First-principles data

ZrV2O7 (Pa-3), Br substituting for O (next to 1 V), 1 in 28 by DFT-r2SCAN -> substitutional energy 2.61 eV
enargite-type Cu3SbS4, Ge_{S} center (site 3 of 3), 1/16 substitution by DFT-PBEsol -> substitutional energy 1.16 eV
B3 LiCl, Zn_{Li} center, 1/27 substitution by DFT-PBEsol -> net spin magnetic moment per cell 1 μB, highest spin magnetic moment among all atomic sites 0.369 μB
tetragonal SrMgZnGa2 intermetallic (I-4m2), Al_{Ga} center, 10% Al substitution by DFT-r2SCAN -> cell parameter a 4.413 Å, c-axis length 11.31 Å, average nearest-neighbor distance at the 5-coordinate dopant site 2.690 Å, volumetric strain based on volume per atom 0.631 %